First-principles data

At the HSE06 ΔSCF on r2SCAN geometries level, a Ga atom (with a share of the trapped electrons; neighbours O at 1.88, 1.93 and 1.96 Å; nearest metal Zn at 2.66 Å; 1.68 Å from the defect) at an O vacancy (charge 0; the missing O was bonded to 1 Ga and 2 Zn; nearest metals Zn at 1.5 Å, Ga at 1.7 Å, Zn at 1.9 Å, Zn at 3.2 Å and Zn at 3.5 Å) in amorphous InGaZnO4 (cooled at 3 K/ps) (remark: not checked against measurements; a learned potential made the glass) shows a Ga 2p binding energy relative to the average for gallium in the defect-free film of -0.71 eV.

According to r2SCAN ΔSCF, a vacancy of Ga next to a vacancy of N in wurtzite GaN (space group P63mc) (charge 0, atom: Ga with 3 N at 1.86 to 1.88 Å, 2.3 Å from the defect) (remark: such values missed their lab check, which had only other elements; less sure, as charge may have moved towards the hole) has a Ga 2p binding energy shift with respect to the pristine bulk of 1.00 eV and a core-hole screening component of the gallium 2p XPS chemical shift vs. the defect-free crystal of -0.18 eV.

According to LAK ΔSCF on r2SCAN geometries, a Ga atom (neighbours O at 1.83, 1.83 and 1.84 Å; H at 1.63 Å; nearest metal Ga at 2.79 Å; 1.63 Å from the defect) at an O vacancy holding one H (charge +1; as H on metal; the missing O was bonded to 2 Ga and 2 Zn; nearest metals Ga at 1.8 Å, Zn at 2.0 Å, Ga at 2.5 Å, Zn at 2.7 Å and Zn at 2.9 Å) in amorphous Ga-Zn oxide (Ga:Zn = 1:1) (remark: not checked against measurements; a learned potential made the glass; without the cell's charged background, about 0.2 eV higher per unit of positive charge) has a Ga 2p binding energy relative to the average for gallium in the defect-free film of 0.01 eV.

According to r2SCAN ΔSCF, a Ga atom (with a share of the trapped electrons; neighbours O at 1.90, 1.93 and 2.14 Å; nearest metal Ga at 2.55 Å; 1.46 Å from the defect) at an O vacancy (charge 0; the missing O was bonded to 2 Ga and 1 Zn; nearest metals Ga at 1.5 Å, Ga at 1.8 Å, Ga at 3.2 Å, Zn at 3.3 Å and Zn at 3.4 Å) in amorphous phase of In-Ga-Zn-O with 1:1:2 cation stoichiometry (remark: not checked against measurements; a learned potential made the glass; includes a lasting rearrangement of the glass) has a Ga 2p binding energy relative to the average for gallium in the defect-free film of -0.06 eV.

At the HSE06 ΔSCF on r2SCAN geometries level, a Ga atom (neighbours O at 1.82, 1.84, 1.89 and 1.91 Å; nearest metal Ga at 3.24 Å; 2.31 Å from the defect) at interstitial H (charge +1; as a hydroxyl; nearest metals Ga at 2.2 Å, Ga at 2.3 Å, Ga at 2.6 Å, Ga at 2.8 Å and Ga at 3.4 Å) in a-GaZnO (Ga:Zn = 2:1) (remark: not checked against measurements; a learned potential made the glass; without the cell's charged background, about 0.2 eV higher per unit of positive charge) shows a Ga 2p binding energy relative to the average for gallium in the defect-free film of 0.08 eV.

According to HSE06 ΔSCF on r2SCAN geometries, Al on Ga's site next to interstitial Ga in beta-Ga2O3 (space group C2/m) (charge +3, on the Ga site with 4 O at 1.84 to 1.87 Å, atom: Ga with 4 O at 1.75 to 1.92 Å and 1 Ga at 2.61 Å, part of the defect) (remark: such values missed their lab check, which had only other elements) has a Ga 2p BE shift referenced to the mean over Ga sites in the pristine host of 1.79 eV.

According to r2SCAN ΔSCF, a Ga atom (with a share of the trapped electrons; neighbours O at 1.89, 1.90 and 1.93 Å; nearest metal In at 2.61 Å; 1.55 Å from the defect) at an O vacancy (charge 0; the missing O was bonded to 1 In and 2 Ga; nearest metals In at 1.1 Å, Ga at 1.5 Å, Ga at 3.2 Å, Ga at 3.3 Å and Ga at 3.4 Å) in amorphous phase of In-Ga-Zn-O with 1:4:1 cation stoichiometry (remark: not checked against measurements; a learned potential made the glass; includes a lasting rearrangement of the glass) has a Ga 2p binding energy relative to the average for gallium in the defect-free film of 0.14 eV.

At the LAK ΔSCF on r2SCAN geometries level, a Ga atom (with a share of the trapped electrons; neighbours O at 1.91, 1.94, 2.05 and 2.14 Å; nearest metal In at 2.64 Å; 1.76 Å from the defect) at an O vacancy (charge 0; the missing O was bonded to 1 In and 2 Ga; nearest metals In at 1.5 Å, Ga at 1.8 Å, Ga at 2.5 Å, Ga at 3.4 Å and Ga at 3.7 Å) in amorphous In-Ga oxide (In:Ga = 1:5) (remark: not checked against measurements; a learned potential made the glass) shows a Ga 2p binding energy relative to the average for gallium in the defect-free film of -0.35 eV.

At the HSE06 ΔSCF on r2SCAN geometries level, a Ga atom (neighbours O at 1.83, 1.87, 1.89, 1.89 and 2.21 Å; nearest metal In at 2.82 Å) in a-InGaO (In:Ga = 3:1) (defect-free, quenched sample 4) (remark: not checked against measurements; a learned potential made the glass) shows a Ga 2p binding energy relative to the average for gallium in the defect-free film of 0.04 eV.

According to HSE06 ΔSCF on r2SCAN geometries, a Ga atom (neighbours O at 1.83, 1.85, 1.94 and 2.15 Å; H at 1.67 Å; nearest metal Ga at 2.90 Å; 1.64 Å from the defect) at an O vacancy holding two H (charge 0; as two H on metals; the missing O was bonded to 4 Ga; nearest metals Ga at 1.6 Å, Ga at 2.1 Å, Ga at 2.3 Å, Ga at 2.3 Å and Ga at 3.2 Å) in a-InGaO (In:Ga = 1:2) (remark: not checked against measurements; a learned potential made the glass) has a Ga 2p binding energy relative to the average for gallium in the defect-free film of -0.17 eV.

According to PBEsol ΔSCF on HSE06 geometries, a Ga atom (bonded to 3 O at 1.83 to 1.98 Å and 1 N at 1.89 Å; bonded to the added N; 3.9 Å into the amorphous InGaZnO4 from the interface) at an O vacancy with added N (charge -1; 2.5 Å into the amorphous InGaZnO4 from the interface) in a stack of a-Al2O3 on a-InGaZnO4 (remark: atoms' shifts narrowly missed their lab check; one small model of the interface; includes a wider rearrangement of the stack) has a Ga 2p chemical shift relative to the same atom in the absence of the defect of -0.55 eV, an initial-state part of the defect-induced Ga 2p BE shift (same atom, with vs. without the defect) of -0.37 eV and a final-state component of the Ga 2p CLS vs. the same atom in the defect-free cell of -0.18 eV.

According to HSE06 ΔSCF on r2SCAN geometries, a Ga atom (with a share of the trapped electrons; neighbours O at 1.86, 1.93 and 1.97 Å; nearest metal In at 2.76 Å; 3.13 Å from the defect) at interstitial H (charge -1; as a hydroxyl; nearest metals Zn at 2.5 Å, Ga at 2.8 Å, In at 2.8 Å, In at 3.0 Å and In at 3.0 Å) in amorphous phase of In-Ga-Zn-O with 2:1:1 cation stoichiometry (remark: not checked against measurements; a learned potential made the glass; it may ionize in a larger cell; metals trap two of the electrons, and in HSE06 such forms are almost never as stable as charge +1; without the cell's charged background, about 0.2 eV higher per unit of positive charge) has a Ga 2p binding energy relative to the average for gallium in the defect-free film of -0.52 eV.

At the LAK ΔSCF on r2SCAN geometries level, a Ga atom (neighbours O at 1.81, 1.85, 1.90 and 1.90 Å; nearest metal In at 2.95 Å; 3.76 Å from the defect) at an O vacancy (charge +2; the missing O was bonded to 2 In and 2 Ga; nearest metals In at 2.2 Å, Ga at 2.2 Å, Ga at 2.3 Å, In at 2.4 Å and In at 3.0 Å) in amorphous phase of In-Ga-Zn-O with 3:2:1 cation stoichiometry (remark: not checked against measurements; a learned potential made the glass; includes a lasting rearrangement of the glass; without the cell's charged background, about 0.2 eV higher per unit of positive charge) shows a Ga 2p binding energy relative to the average for gallium in the defect-free film of 0.80 eV.

At the HSE06 ΔSCF on r2SCAN geometries level, a Ga atom (neighbours O at 1.85, 1.87, 1.88, 2.01 and 2.09 Å; nearest metal In at 3.21 Å) in amorphous phase of In-Ga-Zn-O with 10:1:1 cation stoichiometry (defect-free, quenched sample 4) (remark: not checked against measurements; a learned potential made the glass) shows a Ga 2p binding energy relative to the average for gallium in the defect-free film of 0.03 eV.

At the r2SCAN ΔSCF level, a Ga atom (with a share of the trapped electrons; neighbours O at 1.88, 1.89, 1.96 and 2.02 Å; nearest metal In at 2.63 Å; 1.99 Å from the defect) at an O vacancy (charge 0; the missing O was bonded to 1 In and 2 Ga; nearest metals In at 1.4 Å, Ga at 2.0 Å, Ga at 2.5 Å, Zn at 3.5 Å and Ga at 3.5 Å) in amorphous phase of In-Ga-Zn-O with 2:3:1 cation stoichiometry (remark: not checked against measurements; a learned potential made the glass) shows a Ga 2p binding energy relative to the average for gallium in the defect-free film of -0.69 eV.

According to r2SCAN ΔSCF, a Ga atom (neighbours O at 1.85, 1.86 and 1.88 Å; H at 1.60 Å; nearest metal In at 2.97 Å; 1.6 Å from the defect) at an O vacancy holding one H (charge -1; as H on metal; the missing O was bonded to 1 In, 1 Ga and 1 Zn; nearest metals Ga at 2.0 Å, In at 2.1 Å, Zn at 2.4 Å, In at 3.2 Å and Zn at 3.5 Å) in amorphous In-Ga-Zn oxide (In:Ga:Zn = 1:1:4) (remark: not checked against measurements; a learned potential made the glass; it may ionize in a larger cell; metals trap two of the electrons, and in HSE06 such forms are almost never as stable as charge +1; without the cell's charged background, about 0.2 eV higher per unit of positive charge) has a Ga 2p binding energy relative to the average for gallium in the defect-free film of -0.24 eV.

According to HSE06 ΔSCF on r2SCAN geometries, a Ga atom (with a share of the trapped electrons; neighbours O at 1.89, 1.90, 1.95 and 2.10 Å; nearest metal Ga at 2.38 Å; 1.45 Å from the defect) at an O vacancy holding one H (charge -1; as H on metal; the missing O was bonded to 2 Ga and 2 Zn; nearest metals Ga at 1.4 Å, Ga at 1.7 Å, Ga at 2.1 Å, Ga at 3.0 Å and Ga at 3.6 Å) in a-GaZnO (Ga:Zn = 5:1) (remark: not checked against measurements; a learned potential made the glass; metals trap two of the electrons, and in HSE06 such forms are almost never as stable as charge +1; without the cell's charged background, about 0.2 eV higher per unit of positive charge) has a Ga 2p binding energy relative to the average for gallium in the defect-free film of -0.89 eV.

At the r2SCAN ΔSCF level, a Ga atom (neighbours O at 1.86, 1.89, 1.93, 1.94 and 2.30 Å; nearest metal Ga at 3.05 Å) in a-InGaO (In:Ga = 2:1) (defect-free, quenched sample 1) (remark: not checked against measurements; a learned potential made the glass) shows a Ga 2p binding energy relative to the average for gallium in the defect-free film of -0.14 eV.

At the HSE06 ΔSCF level, a Ga atom (bonded to 4 O at 1.83 to 1.85 Å; 5.9 Å into the amorphous InGaZnO4 from the interface) in a stack of a-HfO2 on a-InGaZnO4 (remark: atoms' shifts narrowly missed their lab check; one small model of the interface) shows a gallium 2p binding energy minus its average over the interior of the amorphous InGaZnO4 layer of -0.16 eV.

At the r2SCAN ΔSCF level, a Ga atom (with a share of the trapped electrons; neighbours O at 1.85, 1.93 and 1.98 Å; nearest metal Ga at 2.41 Å; 4.66 Å from the defect) at interstitial H (charge -1; as a hydroxyl; nearest metals Ga at 2.4 Å, Zn at 2.5 Å, Zn at 2.5 Å, In at 2.5 Å and Zn at 2.6 Å) in amorphous phase of In-Ga-Zn-O with 2:1:3 cation stoichiometry (remark: not checked against measurements; a learned potential made the glass; it may ionize in a larger cell; metals trap two of the electrons, and in HSE06 such forms are almost never as stable as charge +1; includes a lasting rearrangement of the glass; without the cell's charged background, about 0.2 eV higher per unit of positive charge) shows a Ga 2p binding energy relative to the average for gallium in the defect-free film of -0.71 eV.

At the LAK ΔSCF on r2SCAN geometries level, a Ga atom (neighbours O at 1.82, 1.83, 1.86 and 1.91 Å; nearest metal Zn at 3.00 Å) in amorphous In-Ga-Zn oxide (In:Ga:Zn = 2:2:1) (defect-free, quenched sample 8) (remark: not checked against measurements; a learned potential made the glass) shows a Ga 2p binding energy relative to the average for gallium in the defect-free film of 0.09 eV.

At the PBEsol ΔSCF on r2SCAN geometries level, the (V_As + H_i) complex in zincblende GaAs (charge 0, atom: Ga with 3 As at 2.40 to 2.41 Å, 2.9 Å from the defect) (remark: such values missed their lab check, which had only other elements; one k-point can split like atoms by about 0.3 eV) shows a Ga 2p binding energy shift with respect to the pristine bulk of 0.36 eV.

According to r2SCAN ΔSCF on HSE06 geometries, a Ga atom (bonded to 4 As at 2.44 to 2.46 Å; 7.1 Å into the GaAs from the interface) in a stack of HfO2 on GaAs(110) (remark: atoms' shifts narrowly missed their lab check; one small model of the interface) has a Ga 2p BE shift (reference: mean peak position inside the GaAs) of 0.01 eV.

According to LAK ΔSCF on r2SCAN geometries, a Ga atom (neighbours O at 1.89, 1.90, 1.91, 1.96 and 2.12 Å; nearest metal Zn at 2.83 Å) in a-GaZnO (Ga:Zn = 1:2) (defect-free, quenched sample 1) (remark: not checked against measurements; a learned potential made the glass) has a Ga 2p binding energy relative to the average for gallium in the defect-free film of 0.15 eV.

At the HSE06 ΔSCF on r2SCAN geometries level, a Ga atom (neighbours O at 1.81, 1.84, 1.85 and 1.93 Å; nearest metal Ga at 3.15 Å; 3.72 Å from the defect) at interstitial H (charge +1; as a hydroxyl; nearest metals Ga at 2.3 Å, Zn at 2.4 Å, Ga at 2.8 Å, In at 3.1 Å and Zn at 3.2 Å) in amorphous phase of In-Ga-Zn-O with 4:2:3 cation stoichiometry (remark: not checked against measurements; a learned potential made the glass; without the cell's charged background, about 0.2 eV higher per unit of positive charge) shows a Ga 2p binding energy relative to the average for gallium in the defect-free film of 0.37 eV.

At the LAK ΔSCF on r2SCAN geometries level, a Ga atom (with a share of the trapped electrons; neighbours O at 1.83, 1.87 and 1.93 Å; nearest metal Zn at 2.74 Å; 1.57 Å from the defect) at an O vacancy (charge 0; the missing O was bonded to 1 In, 1 Ga and 2 Zn; nearest metals Ga at 1.6 Å, In at 1.7 Å, Zn at 2.4 Å, Zn at 2.5 Å and Zn at 3.5 Å) in amorphous phase of In-Ga-Zn-O with 4:1:1 cation stoichiometry (remark: not checked against measurements; a learned potential made the glass) shows a Ga 2p binding energy relative to the average for gallium in the defect-free film of -0.42 eV.

According to r2SCAN ΔSCF on HSE06 geometries, a Ga atom (bonded to 4 O at 1.82 to 1.92 Å; 7.0 Å into the amorphous InGaZn4O7 from the interface) in a stack of a-HfO2 on a-InGaZn4O7 (remark: atoms' shifts narrowly missed their lab check; one small model of the interface) has a gallium 2p binding energy minus its average over the interior of the amorphous InGaZn4O7 layer of -0.06 eV.

According to HSE06 ΔSCF on r2SCAN geometries, Ga_i in zincblende GaP (space group No. 216) (charge +1, atom: Ga with 4 Ga at 2.57 Å and 6 P at 2.75 to 2.76 Å, part of the defect) (remark: such values missed their lab check, which had only other elements) has a Ga 2p binding energy shift with respect to the pristine bulk of 0.16 eV.

At the LAK ΔSCF on r2SCAN geometries level, the nearest metal to an H on metal at an O vacancy holding two H (charge 0) in amorphous phase of In-Ga-Zn-O with 1:3:6 cation stoichiometry (remark: not checked against measurements; a learned potential made the glass; some sites include a lasting rearrangement of the glass) shows a Ga 2p BE shift vs. the defect-free film's Ga mean (average of 4 Ga sites) of 0.10 eV, a minimum Ga 2p core-level shift (CLS) across 4 Ga sites, referenced to the mean Ga binding energy in the defect-free film of -0.25 eV, a highest Ga 2p core-level shift among 4 Ga sites, relative to the mean Ga 2p binding energy of the defect-free film of 0.55 eV and a Ga 2p XPS BE shift variability between sites where the probed atom is Ga (1 SD, n = 4) of 0.33 eV.

According to LAK ΔSCF on r2SCAN geometries, a Ga atom (with a share of the trapped electrons; neighbours O at 1.82, 1.86 and 1.90 Å; nearest metal In at 2.60 Å; 4.5 Å from the defect) at interstitial H (charge -1; as a hydroxyl; nearest metals Ga at 2.5 Å, In at 2.6 Å, In at 2.8 Å, In at 2.9 Å and In at 3.0 Å) in a-InGaO (In:Ga = 1:1) (remark: not checked against measurements; a learned potential made the glass; metals trap two of the electrons, and in HSE06 such forms are almost never as stable as charge +1; includes a lasting rearrangement of the glass; without the cell's charged background, about 0.2 eV higher per unit of positive charge) has a Ga 2p binding energy relative to the average for gallium in the defect-free film of -0.87 eV.

According to HSE06 ΔSCF on r2SCAN geometries, a Ga atom (neighbours O at 1.82, 1.83, 1.83 and 1.89 Å; nearest metal In at 3.00 Å) in amorphous phase of In-Ga-Zn-O with 5:1:3 cation stoichiometry (defect-free, quenched sample 3) (remark: not checked against measurements; a learned potential made the glass) has a Ga 2p binding energy relative to the average for gallium in the defect-free film of -0.26 eV.

According to HSE06 ΔSCF, a Ga atom (bonded to 1 H at 1.61 Å and 3 N at 1.95 to 1.97 Å; 0.6 Å into the GaN from the interface at the Ga face (0001) of GaN) in a stack of Si3N4 on the polar faces of GaN (remark: atoms' shifts narrowly missed their lab check; one small model of the interface) has a Ga 2p BE shift (reference: mean peak position inside the GaN) of -0.07 eV.